## LaPd4Ag2 (I4/mmm)
DFT-HSE06 results
density of electronic states g(E) within roughly 0.2 eV on either side of the Fermi level: 0.333 states/eV per atom

## BaPdGaSi2 (I4mm)
mBEEF results
density of electronic states g(E) within roughly 0.2 eV on either side of the Fermi level: 0.308 states/eV per atom

## Ca2IrPt3 (R-3m)
r2SCAN+SOC results
density of electronic states g(E) within roughly 0.2 eV on either side of the Fermi level: 0.403 states/eV per atom

## Sr2Ni2Si5Ge (Amm2), at 6 GPa
DFT-HSE06 results
density of electronic states g(E) within roughly 0.2 eV on either side of the Fermi level: 0.239 states/eV per atom

## MgNbI4 (R-3m), on the lattice of MgVI4
HSE06+D3(BJ) results
remark: doubtful: a missing or small moment may come from starting with too little spin, or none
density of electronic states g(E) within roughly 0.2 eV on either side of the Fermi level: 0.394 states/eV per atom

## LaPtGe3 (I4mm), +3% uniaxial strain along [001], other dimensions held
DFT-r2SCAN results
density of electronic states g(E) within roughly 0.2 eV on either side of the Fermi level: 0.250 states/eV per atom
energy relative to the unstrained structure: 8.812 meV per atom
uniaxial normal stress (compression negative): 4.386 GPa

## Lu3FeSb (P4/mmm), on the lattice of La3FeSb
DFT (LDA) results
density of electronic states g(E) within roughly 0.2 eV on either side of the Fermi level: 1.059 states/eV per atom

## Sn2WS5Se (P3m1)
DFT-r2SCAN results
density of electronic states g(E) within roughly 0.2 eV on either side of the Fermi level: 0.201 states/eV per atom

## Mo8FeW (P-1)
DFT-HSE06 results
remark: not the ground state
density of electronic states g(E) within roughly 0.2 eV on either side of the Fermi level: 0.464 states/eV per atom
spin polarization around the Fermi energy: 9.17 %
highest spin magnetic moment among all atomic sites: 3.388 μ_B

## SrCaPt2Ga (Imm2), -1% biaxial strain in the (010) plane
DFT (LDA) results
density of electronic states g(E) within roughly 0.2 eV on either side of the Fermi level: 0.398 states/eV per atom

## Eu2O2Se (P-3m1), -3% uniaxial strain along [11-20]
SCAN+rVV10 results
density of electronic states g(E) within roughly 0.2 eV on either side of the Fermi level: 0.903 states/eV per atom
spin polarization around the Fermi energy: 94.41 %
highest spin magnetic moment among all atomic sites: 6.126 μ_B

## BaSrPtI (P21/m)
DFT-PBEsol results
density of electronic states g(E) within roughly 0.2 eV on either side of the Fermi level: 0.388 states/eV per atom

## Zr2TiCu2In3 (Amm2)
HSE03 results
density of electronic states g(E) within roughly 0.2 eV on either side of the Fermi level: 0.373 states/eV per atom
spin polarization around the Fermi energy: -18.34 %
highest spin magnetic moment among all atomic sites: 0.833 μ_B

## CsRb3K2As2 (P3m1)
rev-vdW-DF2 results
density of electronic states g(E) within roughly 0.2 eV on either side of the Fermi level: 0.680 states/eV per atom

## Ca2Ga3Si (Cm)
DFT (LDA) results
density of electronic states g(E) within roughly 0.2 eV on either side of the Fermi level: 0.394 states/eV per atom

## CaIrN (P42/mmc)
HISS results
remark: doubtful: it relaxed to a cell whose proportions differ from the given one's by over 8%
density of electronic states g(E) within roughly 0.2 eV on either side of the Fermi level: 0.206 states/eV per atom
VRH shear modulus G: 67.93 GPa
VRH Young's modulus: 174.3 GPa
elastic stiffness coefficient c11: 503.4 GPa
elastic stiffness coefficient c12: 53.48 GPa
elastic stiffness coefficient c13: 48.95 GPa